DFT results

Crystal; Space group; Case; Method; Remark; Result
bare RuAl(110); -; "Cl atom (in Cl3W; bonded to W, and to Ru of the surface) of reacted WCl5 (split into Cl3W (on Al and Ru) and 2 × Cl (on Al and Ru)), coverage 1.00 per nm²"; r²SCAN+rVV10; other products may be lower; "Cl-W bond distance 2.41 Å; length of the Cl-Ru bond to the substrate 2.47 Å; height above the topmost non-hydrogen atom of the adsorbate-free surface 2.6 Å"
C; Fd-3m; Ce on C's site, charge +2, no free-carrier scattering, 1e20 defects/cm³; r²SCAN + T-matrix and Boltzmann transport; this method missed its lab check on dopants that give free carriers; "lattice contribution to the thermal conductivity at 200 K 503 W/(m·K); lattice contribution to the thermal conductivity at 400 K 344 W/(m·K); lattice contribution to the thermal conductivity at 600 K 321 W/(m·K)"
surface reaction cyclo[CH(SiI)CHCHCHCH]* → (C5H5)* + SiI* over the Si-terminated (10-12) plane of TaSi2; -; -; rev-vdW-DF2; not checked against measurements; ΔrE for separately adsorbed species -0.05 eV
CeO2 (cerium dioxide); Fm-3m; CaF2-type, under pure shear stress on (001) along [110]; DFT-r2SCAN; past the first instability in r2SCAN; "Ce-O bond length (most elongated bond of this type) under a shear strain of 24.5% 2.667 Å; Ce-O bond length (most elongated bond of this type) under a shear strain of 28% 2.729 Å; Ce-O bond length (most elongated bond of this type) under a shear strain of 29.8% 2.768 Å; Ce-O bond length (most elongated bond of this type) under a shear strain of 31.5% 2.802 Å; Ce-O bond length (most elongated bond of this type) under a shear strain of 35% 2.887 Å"
bare Cu(111) surface; -; "Hf(NO3)4 adsorbed on a full inhibitor layer of aniline (bound by aniline → C6H6N* + ½ H2; 5.4 per nm²), 1.48 nm² supercell, gas pressure 10 Pa"; transition-state theory on rev-vdW-DF2//r²SCAN+rVV10; "not checked against measurements; with estimated vibrations"; log10 θeq of the intact molecule at 250 °C, neglecting reactions -10.2
diamond-cubic Ge; Fd-3m; Mo on Ge's site, neutral, 2 unpaired electrons, 1e20 defects/cm³; r²SCAN + T-matrix and Boltzmann transport; "this method missed its lab check; leaves out scattering by the defect's spin or reorientation"; "κ_lat at 300 K with boundary scattering (L = 20 nm) 6.95 W/(m·K); κ_lat at 300 K with boundary scattering (L = 100 nm) 13.6 W/(m·K); κ_lat at 300 K with boundary scattering (L = 1000 nm) 23.5 W/(m·K)"
amorphous MoO3, OH coverage 4.1 nm⁻² (native MoOx model); -; "reaction [C2H5O]* + MoCl5 → Cl* + [C2H5O]MoCl4 at a full inhibitor layer of ethanol (bound by EtOH + OH* → C2H5O* + H2O; 3.4 per nm²), simulation cell cross-section 1.46 nm²"; r²SCAN+rVV10; "not checked against measurements; one patch of a glass that a learned potential made"; ΔE_rxn (separated reactants → separated products) -0.24 eV
cleavage of the SiHFBr–Cl bond in gas-phase SiHFClBr; -; -; B2GP-PLYP-D3(BJ)//ωB97X-D3(BJ); not checked against measurements; ΔE_diss(0 K) 4.74 eV
amorphous InGaZnO4 of low density (5.24 g/cm³); -; "Zn atom (bonded to 4 O; 3.50 Å from the defect) at interstitial H (charge +1; as a hydroxyl; nearest metals Zn at 2.5 Å, Zn at 2.6 Å, Zn at 2.6 Å, In at 2.7 Å and In at 3.2 Å)"; LAK on r²SCAN geometries; "such values missed their lab check; a learned potential made the glass; includes a lasting rearrangement of the glass"; ⁶⁷Zn quadrupolar coupling constant C_Q 20.7 MHz
an O vacancy near the interface of amorphous Al2O3 on β-Ga2O3(-201); -; 3.1 Å into the amorphous Al2O3 from interface 1, total charge +1, reaction: H in the O vacancy → the vacancy + H on a nearby anion; HISS; "one path at one site in one model; not checked against measurements"; Ea,rev 0.17 eV
clean TiN(100); -; "reaction [C4H9S]* + MoF6 → F* + [C4H9S]MoF5* at a full inhibitor layer of butanethiol (bound by BuSH → C4H9S* + ½ H2; 5.6 per nm²), simulation cell cross-section 1.78 nm²"; rev-vdW-DF2//r²SCAN+rVV10; "not checked against measurements; from a constrained structure, not a true saddle; the reference layer relaxed to a lower form; the top may be a constrained point on the way into the layer"; apparent activation energy relative to the separated reactants 1.23 eV
Cu2O(100) model of the Cu native oxide, with 5.6 bridging OH sites per nm²; -; reaction O-H* + SiMe2(NMe2)2 → O-SiMe2(NMe2)* + HNMe2 (SiMe2(NMe2)2 = bis(dimethylamino)dimethylsilane), 1.43 nm² supercell, gas pressure 10 Pa; transition-state theory on optB88-vdW//r²SCAN+rVV10; r2SCAN+rVV10 missed its lab check on sticking probabilities; "log₁₀ of the net reaction rate per surface site (s⁻¹) at 150 °C, side reactions ignored -1.4; log₁₀ of the net reaction rate per surface site (s⁻¹) at 250 °C, side reactions ignored -1.7; log₁₀ of the net reaction rate per surface site (s⁻¹) at 350 °C, side reactions ignored -1.9; log₁₀ of the net reaction rate per surface site (s⁻¹) at 450 °C, side reactions ignored -2.0"
amorphous SiO2 with 4.1 OH/nm²; -; "isopropoxodimethylaluminium adsorbed on a full inhibitor layer of acetic acid (bound by AcOH + OH* → C2H3O2* + H2O; 3.4 per nm²), simulation cell cross-section 1.45 nm²"; transition-state theory on optB88-vdW//r²SCAN+rVV10; "not checked against measurements; one patch of a glass that a learned potential made; the slab has a lower form; with estimated vibrations"; "activation energy for molecular desorption from the Arrhenius equation at 250 °C 1.45 eV; base-10 logarithm of the rate constant for desorption of the intact molecule in s⁻¹ at 150 °C 3.3; base-10 logarithm of the rate constant for desorption of the intact molecule in s⁻¹ at 250 °C 6.6; base-10 logarithm of the rate constant for desorption of the intact molecule in s⁻¹ at 350 °C 8.9"
organosilicate glass (SiCOH) with CH2 as a quarter of its bridges (modelled as Si32C16O48H32); -; reaction Si-C + HF → Si-F + H-C of one molecule with one Si-C bond, at one 1.87 Å bond picked for a low product, with the attacked Si bonded to 2 O and 2 C, and the leaving C to 2 H and 2 Si at angles of 107°, 111° and 116° to the bond; PBE0-D3(BJ) on r²SCAN+rVV10 geometries; "not checked against measurements; the glass is a bond-switching model"; encounter complex energy relative to the infinitely separated molecule and glass -0.47 eV
product complex of the gas-phase reaction MoCl5 + Si(OH)(NH2)3 → Mo(OSi(NH2)3)Cl4 + HCl; -; "doublet; second reactant: a molecular model of a silanol on nitride; surface modeled: silicon nitride"; r²SCAN-D4//ωB97X-D3(BJ); not checked against measurements; H − H(separated reactants) at 298 K -115.1 kJ/mol
gas-phase dissociative ionization e⁻ + ZnEtF → ZnF + C2H5⁺ + 2 e⁻; -; -; B2GP-PLYP-D3(BJ)//ωB97X-D3(BJ); not checked against measurements; thermochemical threshold at 0 K 11.03 eV
amorphous phase of In-Ga-Zn-O with 2:1:1 cation stoichiometry; -; "In atom (bonded to 5 O; 3.70 Å from the defect) at an O vacancy holding two H (charge 0; as two H on metals; the missing O was bonded to 1 In, 1 Ga and 2 Zn; nearest metals In at 1.9 Å, Ga at 2.0 Å, Zn at 2.1 Å, Zn at 2.2 Å and Zn at 3.6 Å)"; LAK on r²SCAN geometries; "such values missed their lab check, which had only other elements; a learned potential made the glass"; indium-115 quadrupolar coupling C_Q -249 MHz
thermal ALD of Al3Ti on Al-terminated Al3Ti(110) from Ti(N(CH3)2)2Cl2, then Al(CH3)3, then H2; -; doses: 10 Pa for 2 s then 100 Pa for 10 s then 100 Pa for 10 s, with 5 s purges; a mean-field microkinetic model on rev-vdW-DF2 (worse than guessing on published processes); "this model missed its lab check; growth from the precursor alone may be false; the model has no sink for the precursor's carbon, so any that stays limits growth; saturation is unsure, as dense layers rebuild the surface; no growth of Al3Ti, with solid TiC favoured; that may be false, as this functional puts deposition too far uphill; not yet steady"; "net Al gain per ALD cycle at a substrate temperature of 100 °C -0.018 atoms/nm²; net Ti gain per ALD cycle at a substrate temperature of 100 °C 0.021 atoms/nm²; net Al gain per ALD cycle at a substrate temperature of 200 °C -0.023 atoms/nm²; net Ti gain per ALD cycle at a substrate temperature of 200 °C 0.0054 atoms/nm²; net Al gain per ALD cycle at a substrate temperature of 300 °C 0.012 atoms/nm²; net Ti gain per ALD cycle at a substrate temperature of 300 °C 0.0092 atoms/nm²"
amorphous In-Ga-Zn oxide (In:Ga:Zn = 1:1:4); -; "Zn atom (with a share of the trapped electrons; neighbours O at 1.94 and 2.06 Å; nearest metal Zn at 2.50 Å; 1.07 Å from the defect) at an O vacancy holding one H (charge -1; as H on metal; the missing O was bonded to 4 Zn; nearest metals Zn at 1.1 Å, Zn at 1.6 Å, Zn at 2.2 Å, Zn at 3.2 Å and Zn at 3.3 Å)"; LAK on r²SCAN geometries; "such values missed their lab check; a learned potential made the glass; metals trap two of the electrons, and in HSE06 such forms are almost never as stable as charge +1; includes a lasting rearrangement of the glass"; "⁶⁷Zn quadrupolar coupling constant C_Q 40.6 MHz; asymmetry parameter of the nuclear quadrupole interaction 0.68"
supported Fe_6 cluster on bare m-HfO2(-111); -; lowest-energy structure found, unreacted with the surface; HSE06+D3(BJ)//r²SCAN+rVV10; "the same calculation in r2SCAN+rVV10 missed its lab check; rests on an intact structure that is metastable against reacting with the surface; the program warned about an electronic state"; Eb/n relative to isolated adatoms (positive = attractive) 0.70 eV
amorphous In-Ga-Zn oxide (In:Ga:Zn = 1:1:2); -; "Ga atom (bonded to 4 O; 3.32 Å from the defect) at interstitial H (charge +1; as a hydroxyl; nearest metals Zn at 2.2 Å, Zn at 2.5 Å, Zn at 2.5 Å, In at 2.7 Å and Zn at 3.1 Å)"; DFT-r2SCAN; "not checked against measurements; a learned potential made the glass; without the cell's charged background, about 0.2 eV higher per unit of positive charge; with the core hole its sign may differ"; "initial-state ΔBE(Ga 1s) vs. the Ga mean in the defect-free film -0.38 eV; Ga 1s BE shift (initial state only, same atom, defective minus pristine) 0.08 eV"
bare (100)-oriented silicon surface with asymmetric dimers in a primitive (2×2) pattern; -; "C atom (bonded to 3 H and N; C-N 1.46 Å) of intact adsorbed HfCp(NMe2)3, areal coverage of 0.85 per square nanometer"; HSE06 ΔSCF on r²SCAN+rVV10 geometries; "its lab check passed, but had no case like this; partly dissociated, with a bond stretched by over 18%"; C 1s XPS peak position on a binding-energy scale zeroed at the adsorbate-free surface's vacuum level and calibrated with one measured line 290.58 eV
gas-phase insertion MoH2Cp2 + SiCl2 → MoH(SiHCl2)Cp2; -; -; ωB97X-D3(BJ); -; "298 K reaction entropy at 1 bar -176.0 J/(mol K); ΣZPE(products) − ΣZPE(reactants) 9.4 kJ/mol"
gas-phase dissociative ionization e⁻ + SnHMe2 → SnMe2 + H⁺ + 2 e⁻; -; -; PBE0-D3(BJ)//ωB97X-D3(BJ); not checked against measurements; thermochemical threshold at 0 K 15.58 eV